Computed values

Formula; Symmetry; Case; Functional; Computed band gap Eg [eV]
IrCo8(001) surface; #139; 3.5-Å-thick slab; HSE06; 0.00
LaCoN3; C2/m; -; OFR2; 0.52
alpha-VIr; Cmmm; (100) surface, 8.6 Å film; HSE06; 0.00
BeFeSi; #107; -; HSE06; 1.50